Simulation summary

crystal  case  functional  remark  core-level Cu 2p3/2 binding energy (from the Fermi level, calibrated to one measured line) [eV]  core-level Cu 2p3/2 binding-energy shift (relative to the substrate's own line) [eV]  initial-state part of the Cu 2p3/2 shift (relative to the substrate's own line) [eV]  final-state (screening) part of the Cu 2p3/2 shift (relative to the substrate's own line) [eV]
adsorbate-free Cu(111)  surface Cu atom (bonded to 9 Cu, and to Cl and Zr of the adsorbate; 0.1 Å above the adsorbate-free surface's top heavy atom; one of 4 alike) beside intact adsorbed ZrCl4, adsorbed at an areal density of 1.14/nm²  r²SCAN ΔSCF on r²SCAN+rVV10 geometries  its lab check passed, but had no case like this  932.59  -0.22  -0.28  0.06